Calculated properties

rhombohedral lanthanum aluminate (space group No. 167), copper replacing aluminum (Cu_Al), net spin 1 μB at charge +1 and 2 μB at charge 0 by r2SCAN (remark: this method missed its lab check) → (+/0) level relative to the valence band maximum 0.08 eV, (+/0) level's depth below the conduction band minimum 4.31 eV